DFT results

[r2SCAN+D3] strontium lithium aluminum nitride (P-1, triclinic): unit-cell edge length a = 5.811 Å, b = 7.439 Å, c lattice constant = 9.876 Å, α = 83.57 deg, ∠(a, c) = 76.81 deg, unit-cell parameter γ = 79.57 deg
[MS2] hexagonal yttrium monoaluminate (P63/mmc, hexagonal): formation energy = -3.35 eV/atom [measured: YAlO3 (perovskite, Pnma): formation enthalpy = -1813.4 kJ/mol (298 K)]
[r2SCAN0] full-Heusler SnTiNi2: net magnetic moment μ = 0.07 μ_B/atom
[r2SCAN+U] CuAl2O4 (Fd-3m) (remark: in its own antiferromagnetic order): net magnetic moment μ = 0.00 μ_B/atom